rev-vdW-DF2 run on NH₂N/Ir(111) finished: shortest bond from adsorbate N to surface Ir = 2.02 Å, N-N bond length within the adsorbate = 1.37 Å, N-H bond length within the adsorbate = 1.02 Å